Computed values

Q: What does PBEsol with the coupling to phonons give for H1 La1 Rh1 Si1 [P4/nmm, no. 129]?
A: The linear specific heat coefficient is 5.77 mJ/(mol K²).

Task: estimate the PBEsol with the coupling to phonons result for Ac1 Ga2 Tc4 [Cmmm, no. 65].
Answer: linear specific heat coefficient 26.62 mJ/(mol K²)

Q: What does PBEsol with the coupling to phonons give for Nb3Te [Pm-3n]?
A: The linear specific heat coefficient is 8.02 mJ/(mol K²).

Task: estimate the PBEsol with the coupling to phonons result for Li1 Sc1 Si1 [P4/nmm, no. 129].
Answer: linear specific heat coefficient 3.56 mJ/(mol K²)

Task: estimate the PBEsol with the coupling to phonons result for H1 In1 Zr3 [Pm3̄m, no. 221].
Answer: linear specific heat coefficient 14.86 mJ/(mol K²)

Task: estimate the PBEsol with the coupling to phonons result for K2In7 [P-3m1].
Answer: linear specific heat coefficient 17.96 mJ/(mol K²)

Task: estimate the PBEsol with the coupling to phonons result for Li8 Sb3 [Immm, no. 71].
Answer: linear specific heat coefficient 10.05 mJ/(mol K²)

Task: estimate the PBEsol with the coupling to phonons result for Heusler Rh2CuSn [Fm-3m].
Answer: linear specific heat coefficient 4.34 mJ/(mol K²)

Task: estimate the PBEsol with the coupling to phonons result for In1 Ir1 Sn1 [F4̄3m, no. 216].
Answer: linear specific heat coefficient 5.93 mJ/(mol K²)

Task: estimate the PBEsol with the coupling to phonons result for Ir1 La3 Pt2 Sn3 [P6̄2m, no. 189].
Answer: linear specific heat coefficient 8.73 mJ/(mol K²)

Task: estimate the PBEsol with the coupling to phonons result for Ag1 Th1 Tl1 [P6₃mc, no. 186].
Answer: linear specific heat coefficient 4.75 mJ/(mol K²)

Q: What does PBEsol with the coupling to phonons give for La2Th [P-3m1]?
A: The linear specific heat coefficient is 35.18 mJ/(mol K²).